First-principles data

When CGe3Mo2Nb3 (P6_3/mcm) is calculated with r2SCAN meta-GGA, the ΔHf is -0.44 eV per atom. We ran r²SCAN+rVV10 on Bi2O9Ti3 (Ima2) and found that its net magnetization is 0.00 μB/atom. When Al12Au8Pd16Zn11Zr (P-3m1) is calculated with r2SCAN meta-GGA, the B0 is 154 GPa. When In16PbS16Se7 (C2) is calculated with HSE06 hybrid DFT, the mass per unit volume is 4.10 g cm⁻³ and the decomposition energy (negative if stable) is 53 meV per atom. We ran HSE06+D3 on Cu2O (Pn-3m) and found that its computed min. direct gap is 2.07 eV and its mass per unit volume is 6.30 g cm⁻³. Experimentally, Cu2O (Pn-3m) has a band gap of 2.1 eV (298 K) and a density of 6.04 g/cm³ (cubic). We ran r2SCAN meta-GGA on a neutral O monovacancy (v(O)) in Cu2Ni2O16VW3 (P2) and found that its change in total supercell magnetisation on introducing a vacancy is 0.92 μ_B. When the (0001) surface of RuIr2Zn9 (P-3m1) is calculated with r2SCAN meta-GGA, the surface energy per unit area is 1.10 J/m². We ran r2SCAN meta-GGA on CaNa2Pd2 (I4/mmm) and found that its average volume per atom is 23.1 Å3/atom. We ran HSE06 hybrid DFT on CsFO4Ti2 (Pna2_1) and found that its computed band gap is 4.54 eV. When AlMgNa3O6Sn (C2) is calculated with r2SCAN meta-GGA, the B0 is 122 GPa. We ran r2SCAN meta-GGA on a (0001)-oriented surface of Co2CuTe (P-3m1) and found that its surface energy per unit area is 0.06 J/m². We ran r2SCAN meta-GGA on a (111)-oriented surface of PtZn3 (Pm-3m) (remark: on (111), nearest to Pt and Zn) and found that its r2SCAN H2S(g) dissociative chemisorption barrier is 0.01 eV, its H2S dissociation barrier relative to the adsorbed molecule at the r2SCAN level is 0.17 eV, its transition-state (TS) energy for H2S splitting at the r2SCAN level is 0.01 eV and its r2SCAN energy of H2S fragments coadsorbed on neighboring sites is -0.97 eV.